{"compound": "interstitial O at the Σ5 (310)[001] symmetric tilt grain boundary in bcc Mo", "system": "one O per 0.31 nm² of grain boundary, 0 K tensile test along the boundary normal without Poisson contraction, 52-site bicrystal, smallest width 5.2 Å, boundary separation 13 Å, strain referenced to the pristine bicrystal length, tensile positive", "method": "DFT (r2SCAN)", "remark": "not fully relaxed; a rearranged structure's, as it has already given way in part", "normal stress σ at a strain of 18% [GPa]": 16.3, "normal stress σ at a strain of 21% [GPa]": 14.0}
{"compound": "HF₂⁻-induced Ge–O bond breaking in the oxidized-SiGe model compound Ge(OH)₃-OSiH₃ in water", "system": "associative attack at 1 molar etchant, with 6 more water molecules included explicitly", "method": "LC-ωPBE-D3(BJ)/SMD//B3LYP-D4", "remark": "this method missed its lab check; the change with temperature is unreliable", "common logarithm of the transition-state theory (TST) rate per bond per second in 1 molar etchant at 80 °C": 4.8}
{"compound": "amorphous In-Zn oxide (In:Zn = 1:3)", "system": "O atom (bonded to 4 Zn; 3.70 Å from the defect) at an O vacancy holding one H (charge -1; as H on metal; the missing O was bonded to 2 In and 2 Zn; nearest metals Zn at 2.1 Å, In at 2.2 Å, In at 2.3 Å, Zn at 2.8 Å and Zn at 3.0 Å)", "method": "LAK on r²SCAN geometries", "remark": "such values missed their lab check; a learned potential made the glass; it may ionize in a larger cell; metals trap two of the electrons, and in HSE06 such forms are almost never as stable as charge +1", "¹⁷O NMR quadrupolar coupling parameter C_Q [MHz]": -1.26}
{"compound": "ZnGaInO₄", "space_group": "P2/m", "system": "Au dopant on a Ga site, Ga and Zn ordered in rows, charge -1, spin 1/2, about Cs symmetry, nucleus: O with 2 Zn at 1.90 Å, 1 Ga at 1.94 Å and 1 Au at 2.35 Å, 2.35 Å from the atom with the most spin", "method": "r²SCAN on HSE06 geometries", "remark": "in a test radical the isotropic part was over 25% off the all-electron value", "isotropic part of the ¹⁷O hyperfine tensor [MHz]": -31.8, "¹⁷O dipolar hyperfine coupling T (A∥ = a_iso + 2T) [MHz]": -11.2}
{"compound": "Pt", "space_group": "Fm3̄m", "system": "Arᵢ migration, Ar substitutional on a Pt site by kick-out in the ground state, highest saddle of 3D migration, Ar coordinated by 4 Pt", "method": "DFT (r2SCAN)", "remark": "run without spin, though r2SCAN would give the crystal moments", "energy ħω of the lower of the two Ar modes transverse to the diffusion path (frozen lattice) [meV]": 27, "energy ħω of the higher of the two Ar modes transverse to the diffusion path (frozen lattice) [meV]": 43}
{"compound": "the aqueous equilibrium [Hg(C3H3O4)(OH)(H2O)2] ⇌ [Hg(C3H2O4)(OH)(H2O)2]⁻ + H⁺", "system": "ligand, in any protonation state: malonate", "method": "r²SCAN-D4/SMD//B3LYP-D4 with 12 explicit outer waters", "remark": "the same calculation in ωB97M-V/SMD missed its lab check; the method's mean absolute error on like measurements is 2.6 log units; a structure keeps a stray imaginary mode", "−log Ka at 25 °C": 3.2}
{"compound": "the aqueous cleavage of the B-N bond of B(NH2)2-NHB(NH2)2 (a cluster model of boron nitride) by water (helped by H3PO4)", "system": "3 further explicit waters, etchant at 1 mol/L, associative path", "method": "ωB97M-V/SMD//B3LYP-D4", "remark": "this method missed its lab check; probably overstates the barrier, as another protonated group would leave first", "Δ‡G at 25 °C (greatest increase from the reactants or any preceding local minimum) [kJ mol⁻¹]": 65.7, "common logarithm of the transition-state theory (TST) rate per bond per second in 1 molar etchant at 25 °C": 1.3}
{"compound": "alpha-Al₂O₃", "space_group": "R3̄c", "system": "pair made of interstitial O and a Hf dopant on an Al site, charge +2, spin 1/2, about C1 symmetry, nucleus: O with 4 Al at 1.88 to 2.08 Å and 1 O at 2.16 Å, 2.16 Å from the atom with the most spin", "method": "hybrid DFT (HSE06)", "spin-up minus spin-down p occupation in the atom's PAW sphere [electrons]": 0.214}
{"compound": "B3 AlAs", "system": "Ge dopant on an Al site, M_tot = 0 μ_B at q = +1, M_tot = 1 μ_B at q = 0", "method": "DFT (r2SCAN)", "generalized coordinate change ΔQ, charge states +1/0 [amu^½ Å]": 1.68, "maximum displacement of any atom between the q = +1 and q = 0 geometries [Å]": 0.08}
{"compound": "H₃PO₄-induced splitting of Si(OH)₂F-OSiH₃ (SiO₂ model cluster) at its Si–O bond under aqueous conditions", "system": "no further explicit solvent waters, etchant at 1 M, associative pathway", "method": "r²SCAN-D4/SMD//B3LYP-D4", "remark": "this method missed its lab check; the change with temperature is unreliable", "common logarithm of the transition-state theory (TST) rate per bond per second in 1 molar etchant at 80 °C": 3.3, "common logarithm of the transition-state theory (TST) rate per bond per second in 1 molar etchant at 160 °C": 3.4}
{"compound": "amorphous In-Ga-Zn oxide (In:Ga:Zn = 10:1:1)", "system": "O atom (neighbours In at 2.07 Å (which has 5 O), In at 2.12 Å (6 O), In at 2.14 Å (6 O)), defect-free, quenched sample 7, 1 eV broadening, energy scale calibrated to ZnO's measured peak", "method": "LAK with a full core hole on r²SCAN geometries", "remark": "such values missed their lab check; a learned potential made the glass", "onset energy of the oxygen K-edge NEXAFS spectrum at the 0.25 Mb level [eV]": 531.20, "spectral centroid Ec of the oxygen K-edge absorption in the range 528 to 548 eV [eV]": 538.27, "photon energy of the 1st of 5 absorption maxima at the oxygen K edge [eV]": 533.8, "E_peak (O K-edge XAS, 2nd of 5 peaks) [eV]": 535.9, "energy of the 3rd of 5 absorption maxima at the oxygen K edge [eV]": 538.2, "energy of the 4th of 5 peaks in the oxygen K-edge X-ray absorption spectrum [eV]": 541.1}
{"compound": "amorphous indium-gallium oxide (1:5 In:Ga)", "system": "Ga atom (bonded to 5 O; 3.33 Å from the defect) at an O vacancy holding one H (charge -1; as H on metal; the missing O was bonded to 1 In and 2 Ga; nearest metals Ga at 1.4 Å, Ga at 1.6 Å, In at 2.4 Å, Ga at 2.9 Å and Ga at 3.4 Å)", "method": "LAK on r²SCAN geometries", "remark": "such values missed their lab check; a learned potential made the glass; metals trap two of the electrons, and in HSE06 such forms are almost never as stable as charge +1", "nuclear quadrupole coupling constant C_Q of ⁷¹Ga [MHz]": -16.7}